Computed values

r²SCAN+rVV10 gives the reaction AlMe3 → AlMe2* + Me* (dissociative adsorption) on unpassivated Pd(111) surface (1.05 nm² surface cell) (remark: r2SCAN+rVV10's magnetism here may be an artefact) a d(Al–C) at the TS (bond cleaved) of 2.96 angstrom and a lower bound on ν_imag at the transition state of 88 cm-1.